First-principles data

According to r2SCAN+D3(BJ)-ATM, BeHg3S4 [I-42m] (-0.5% biaxial strain in the (001) plane) has a strain energy per atom of 0.229 meV atom⁻¹ and a ⟨σ_∥⟩ (tension positive) of -0.332 GPa.
According to DFT-PBEsol, CdBe3S3Se [Pmm2] (+3% uniaxial strain along [100], other dimensions held) has a strain energy per atom of 6.371 meV atom⁻¹ and a uniaxial stress (tension positive) of 4.043 GPa.
According to DFT (r2SCAN), ScGaN2 [R-3m] (+2% uniaxial strain along [0001]) has a strain energy per atom of 5.244 meV atom⁻¹ and a uniaxial stress (tension positive) of 8.230 GPa.
According to DFT-PBEsol, KPtO6I [P312] (-0.75% biaxial strain in the (11-20) plane) has a strain energy per atom of 0.522 meV atom⁻¹ and a ⟨σ_∥⟩ (tension positive) of -0.718 GPa.
At the GFN1-xTB (tight binding) level, Ga4BAs5 [I-4m2] (+2% uniaxial strain along [100]) shows a strain energy per atom of 2.507 meV atom⁻¹ and a uniaxial stress (tension positive) of 1.829 GPa.
According to DFT (LDA), Ag3SO4F [P-43m] (-2% uniaxial strain along [110]) has a strain energy per atom of 0.264 meV atom⁻¹ and a uniaxial stress (tension positive) of -0.322 GPa.
At the SevenNet-l3i5 (machine-learned potential) level, RhCu2In [P4/mmm] (-1.2% uniaxial strain along [001]) shows a strain energy per atom of 0.396 meV atom⁻¹ and a uniaxial stress (tension positive) of -0.700 GPa.
According to SevenNet-0 (machine-learned potential), CsCdBi [P4/nmm] (+1.8% shear strain between [100] and [001]) (remark: doubtful: it relaxed to a cell whose proportions differ from the given one's by over 8%) has a strain energy per atom of 0.093 meV atom⁻¹ and a τ of 0.074 GPa.
At the DFT-PBEsol level, SrGa4O7 [C2/c] (+0.8% uniaxial strain along [001]) shows a strain energy per atom of 0.386 meV atom⁻¹ and a uniaxial stress (tension positive) of 1.093 GPa.
At the MACE-MPA-0 (machine-learned potential) level, GdCuO2 [P63/mmc] (-3% biaxial strain in the (0001) plane, other dimensions held) shows a strain energy per atom of 23.64 meV atom⁻¹ and a ⟨σ_∥⟩ (tension positive) of -8.136 GPa.
At the MACE-MPA-0 (machine-learned potential) level, SrCaY2Au4Zn4 [C2/m] (-2.4% biaxial strain in the (001) plane) shows a strain energy per atom of 6.553 meV atom⁻¹ and a ⟨σ_∥⟩ (tension positive) of -1.903 GPa.
According to DFT-PBEsol, GaN (gallium nitride) (+3% biaxial strain in the (11-20) plane, other dimensions held) has a strain energy per atom of 27.33 meV atom⁻¹ and a ⟨σ_∥⟩ (tension positive) of 12.06 GPa.
According to rigid-ion Morse (force field), Mg3ZnO4 [C2/m] (-0.75% biaxial strain in the (100) plane) has a strain energy per atom of 1.208 meV atom⁻¹ and a ⟨σ_∥⟩ (tension positive) of -2.772 GPa.
At the DFT-PBEsol level, Rb3RhH6 [Fm-3m] (-0.8% uniaxial strain along [110]) shows a strain energy per atom of 0.113 meV atom⁻¹ and a uniaxial stress (tension positive) of -0.283 GPa.
According to PET-OMat-S (machine-learned potential), HfNiCuIn [F-43m] (-1% biaxial strain in the (001) plane) has a strain energy per atom of 1.306 meV atom⁻¹ and a ⟨σ_∥⟩ (tension positive) of -1.304 GPa.
At the PET-OMat-S (machine-learned potential) level, SnGeSi4 [I-4m2] (-1.5% biaxial strain in the (001) plane) shows a strain energy per atom of 4.229 meV atom⁻¹ and a ⟨σ_∥⟩ (tension positive) of -1.983 GPa.
According to DFT (r2SCAN), GaBP2 [R3m] (+3% biaxial strain in the (0001) plane) has a strain energy per atom of 21.18 meV atom⁻¹ and a ⟨σ_∥⟩ (tension positive) of 6.805 GPa.
At the DFT (r2SCAN) level, K2MgH3F [Immm] (-1% biaxial strain in the (001) plane) shows a strain energy per atom of 0.738 meV atom⁻¹ and a ⟨σ_∥⟩ (tension positive) of -0.779 GPa.
At the DFT (r2SCAN) level, MgCd3SeTe3 [P3m1] (-0.75% uniaxial strain along [11-20]) shows a strain energy per atom of 0.227 meV atom⁻¹ and a uniaxial stress (tension positive) of -0.294 GPa.
At the SOGGA11 level, NbAs (niobium arsenide) [I4_1md] (-1.2% biaxial strain in the (100) plane) shows a strain energy per atom of 4.477 meV atom⁻¹ and a ⟨σ_∥⟩ (tension positive) of -2.965 GPa.
At the PET-OMAD-S+D3(BJ) (machine-learned potential) level, WMoS4 [P-6m2] (-1% uniaxial strain along [11-20]) shows a strain energy per atom of 1.166 meV atom⁻¹ and a uniaxial stress (tension positive) of -2.342 GPa.
According to optPBE-vdW, Ba4Ge3O10 [I4/mmm] (-0.75% uniaxial strain along [110]) has a strain energy per atom of 0.623 meV atom⁻¹ and a uniaxial stress (tension positive) of -1.724 GPa.
According to MEAM (force field), YPd [Cmcm] (+1.2% uniaxial strain along [010]) has a strain energy per atom of 1.806 meV atom⁻¹ and a uniaxial stress (tension positive) of 2.183 GPa.
According to SevenNet-l3i5+D3(BJ) (machine-learned potential), InAlPSb [Pmm2] (-1% biaxial strain in the (001) plane) has a strain energy per atom of 1.369 meV atom⁻¹ and a ⟨σ_∥⟩ (tension positive) of -0.815 GPa.
At the r2SCAN+D3(BJ)-ATM level, CaO (calcium oxide) (+0.8% biaxial strain in the (111) plane) shows a strain energy per atom of 1.356 meV atom⁻¹ and a ⟨σ_∥⟩ (tension positive) of 1.972 GPa.
According to r2SCAN+SOC, TlTeS [P1] (+2.25% biaxial strain in the (001) plane) has a strain energy per atom of 1.977 meV atom⁻¹ and a ⟨σ_∥⟩ (tension positive) of 0.443 GPa.
According to DFT-PBEsol, fergusonite lutetium niobate [C2/c] (+1.6% uniaxial strain along [100]) has a strain energy per atom of 1.154 meV atom⁻¹ and a uniaxial stress (tension positive) of 1.854 GPa.
At the MACE-MPA-0+D3(BJ) (machine-learned potential) level, Sc2InGaN4 [P3m1] (+1.6% uniaxial strain along [0001]) shows a strain energy per atom of 1.145 meV atom⁻¹ and a uniaxial stress (tension positive) of 1.659 GPa.
According to DFT (r2SCAN), Sn4Se3Te [R-3m] (+1.5% biaxial strain in the (0001) plane, other dimensions held) has a strain energy per atom of 4.458 meV atom⁻¹ and a ⟨σ_∥⟩ (tension positive) of 1.623 GPa.
According to DFT-PBEsol, MgTiIrGa [F-43m] (+2% uniaxial strain along [111]) has a strain energy per atom of 4.463 meV atom⁻¹ and a uniaxial stress (tension positive) of 4.965 GPa.
According to DFT (r2SCAN), SnSi7 [Cm] (+1.6% biaxial strain in the (001) plane, other dimensions held) has a strain energy per atom of 7.135 meV atom⁻¹ and a ⟨σ_∥⟩ (tension positive) of 3.176 GPa.
According to DFT (LDA), CaAgRhH6 [F-43m] (+1.5% uniaxial strain along [001], other dimensions held) has a strain energy per atom of 0.683 meV atom⁻¹ and a uniaxial stress (tension positive) of 1.640 GPa.